Simulation summary

[PBEsol on HSE06 geometries] amorphous Al2O3 on amorphous InGaZnO4, model's 8 Ga atoms bonded to five O in the amorphous InGaZnO4 in a stack (remark: atoms' shifts narrowly missed their lab check; one small model of the interface): average Ga 2p binding-energy shift in the initial-state approximation, referenced to the mean of the gallium atoms inside the amorphous InGaZnO4 = -0.07 eV, minimum initial-state ΔBE(Ga 2p) vs. mean line in the a-InGaZnO4 interior = -0.38 eV, maximum Ga 2p binding-energy shift in the initial-state approximation, referenced to the mean in the amorphous InGaZnO4 interior = 0.20 eV